Computed values

Within LDA, cristobalite SiO2 [P41212] (+1% equibiaxial strain in (110)) is found to have a directionally averaged hole effective mass (harmonic mean) of 1.843 m_0.
Within GLLB-SC, HfZrO4 [Pmmn] (-1% biaxial strain in the (001) plane) (remark: doubtful) is found to have a directionally averaged hole effective mass (harmonic mean) of 1.313 m_0.
Mg2CdO3 [Immm] (-3% equibiaxial strain in (001)) was studied in GGA-PBEsol (remark: doubtful), where its directionally averaged hole effective mass (harmonic mean) equals 1.259 m_0.
PbSrTi2O6 [P4mm] (using the BaSrTi2O6 cell parameters) was studied in r²SCAN, where its directionally averaged hole effective mass (harmonic mean) equals 1.542 m_0.
Ca2NiWO6 [Fm-3m] was studied in GGA-PBEsol (remark: doubtful), where its directionally averaged hole effective mass (harmonic mean) equals 0.676 m_0.
Sc2TiSiO7 [Cm] ([100] axis strained uniaxially by -0.5%) was studied in optB88-vdW (remark: doubtful: the k-points may have missed a band edge, or a crossing of bands), where its directionally averaged hole effective mass (harmonic mean) equals 4.292 m_0.
Within r²SCAN, Sr3PCl3 [Pm-3m] is found to have a directionally averaged hole effective mass (harmonic mean) of 0.444 m_0.
Within PBE+D3(BJ), ordered Hf0.5Ti0.5Br2.5Cl1.5 [P1] (-3% equibiaxial strain in (001)) (remark: doubtful) is found to have a directionally averaged hole effective mass (harmonic mean) of 1.338 m_0.